DFT results

Ca2GeO4 (Ama2) / HSE06 hybrid DFT / calculated band gap Eg 5.23 eV